When Rh(111) with adsorbed SiHCl$_3$ is calculated with rev-vdW-DF2 (remark: some starts fell apart, so it may be short-lived), the smallest bond length between Cl of the adsorbate and Rh of the surface is 2.77 angstrom, the longest Cl-Si bond length in the adsorbate is 2.06 angstrom and the length of the Si–H bond in the adsorbed state is 1.48 angstrom.